* Cu (100), bare, HfCl4 adsorbed on a full inhibitor layer of (dimethylamino)trimethylsilane (bound by SiMe3(NMe2) → SiC5H14N* + ½ H2; 2.0 per nm²), surface cell area 1.01 nm²: transition-state theory on optB88-vdW//r2SCAN+rVV10 (remark: not checked against measurements; it binds more strongly between the inhibitors; rates may be too high at low temperature; with estimated vibrations) log10 of the rate constant of molecular desorption in s⁻¹ (250 °C) 7.7, log10 of the rate constant of molecular desorption in s⁻¹ (350 °C) 9.1
* clean TiN (100) facet, HfCl4 adsorbed on a full inhibitor layer of aniline (bound by aniline → C6H6N* + ½ H2; 4.5 per nm²), less one molecule per cell,, surface cell area 1.78 nm²: transition-state theory on rev-vdW-DF2//r2SCAN+rVV10 (remark: not checked against measurements; with estimated vibrations) log10 of the rate constant of molecular desorption in s⁻¹ (150 °C) 12.4